Computed values

Formula, Symmetry, Case, Theory, Remark, Total spin moment per cell [μB], Highest spin magnetic moment among all atomic sites [μB]
Al2MgSe4, "I-42m, tetragonal", "point defect Sb_Se, 1 in every 20 substituted", MS1, -, 0.998, 0.299
Ag2K2Te4Zr, "C222, orthorhombic", "vanadium dopant on a Zr site, 1 in every 4 substituted", DFT (PBEsol), -, 1, 1.112
AlCuIn4O8, "F-43m, cubic", "neutral point defect V_O (next to 1 Cu and 3 In), 28-atom simulation cell", HSE12, -, 0.000, 0.000
In2Ga2SSe3, P3m1, "Zn substituting for In (next to 1 In and 3 S), 1 in 8", r2SCAN+rVV10, doubtful, 0.471, 0.029
InN4PZn2, "Pmn21, orthorhombic", "point defect Zr_In, 1 in every 4 substituted", r2SCAN meta-GGA, "doubtful: the moment doesn't fit the electron count, so bands are partly filled on this k-mesh", 0.690, 0.287
barium nickelate (BaNiO3), "P63mc, hexagonal", "point defect Ir_Ni, 1 in every 6 substituted", vdW-DF2, -, 1, 0.609
Ba2CoAgN, P4/mmm, "Fe substituting for Co, 1 in 6", HSE06 hybrid DFT, doubtful, 3.351, 2.841
vanadium monoselenide (VSe), "P63/mmc, hexagonal", "point defect Rh_V, 1 in every 18 substituted", HSEsol, not the ground state, 52, 2.648
AgLa3O6, "P2/m, monoclinic", "point defect Ra_La (6-fold site), 1 in every 12 substituted", mBEEF, -, 0.956, 0.112
HfSSe, P1, "As substituting for Se (site 1 of 5), 1 in 10", TM, doubtful, 0.219, 0.044
PbB2Se4, I422, "Bi substituting for Se, 1 in 16", r2SCAN meta-GGA, -, 1, 0.170
Ba3NiO4, "R-3c, rhombohedral", "point defect S_O (next to 6 Ba), 1 in every 16 substituted", r2SCAN+rVV10, -, 8, 1.434